DFT results

## NaAgF2 (space group No. 194)
GGA-PBEsol results
formation energy: -1.80 eV atom⁻¹

## YRhInGa4 (space group P4/mmm)
MS2 results
remark: doubtful: it includes the strain energy of another functional's geometry
formation energy: -0.60 eV atom⁻¹

## AgSc2In (space group Pmmm)
MS-B86bl results
formation energy: -0.46 eV atom⁻¹

## ordered K2RbAu2Br0.5Cl0.5 (space group No. 119)
PET-OMat-S (machine-learned potential) results
formation energy: -0.83 eV atom⁻¹

## Ru5RhAl6 (space group No. 123)
LAK results
remark: doubtful: it includes the strain energy of another functional's geometry
formation energy: -0.82 eV atom⁻¹

## InB4NSb4 (space group No. 160)
SG4 results
formation energy: 0.29 eV atom⁻¹

## Mn3AuN (space group No. 221)
MACE-MPA-0 (machine-learned potential) results
remark: not the ground state
formation energy: -0.24 eV atom⁻¹

## MoVSe4 (space group No. 187)
r²SCAN results
remark: doubtful: it includes the strain energy of another functional's geometry
formation energy: -0.79 eV atom⁻¹

## BeGePAs (space group No. 9)
DFT-LDA results
formation energy: -0.23 eV atom⁻¹

## Y3Pd2Zn (space group No. 123)
PET-OMat-S (machine-learned potential) results
formation energy: -0.72 eV atom⁻¹

## LuSbBr6 (space group No. 5)
rVV10 results
formation energy: -1.50 eV atom⁻¹

## Na2AsF5 (space group I4mm)
HSE results
formation energy: -2.41 eV atom⁻¹